First-principles data

Q: What does r2SCAN+rVV10 give for a free-standing ZrO2 slab (parent phase: monoclinic P21/c, orientation: (001), cation layers: 6) (2×1 cell, bare, doped with 1 N for O and 1 F for O per 54 Å² cell, dopants in the outermost cation layer) (remark: not checked against measurements)?
A: The average number of cation neighbors of N is 4, the average N bond length is 2.130 Å, the average atoms-in-molecules (AIM) charge on nitrogen is -1.68 e, the average number of cation neighbors of F is 2, the average F bond length is 2.160 Å and the average atoms-in-molecules (AIM) charge on fluorine is -0.79 e.